Computed values

compound  system  theory  bond length F-Ga (the shortest at the defect) [Å]  net spin moment [μB]
hexagonal GaN  F_i-Sn_Ga complex, q = +1, point group C1  r2SCAN meta-GGA  1.903  1